Calculations on PdPtSbAs in P3m1 with LDA (remark: doubtful: it includes the strain energy of another functional's geometry) yield a formation energy of -0.34 eV per atom.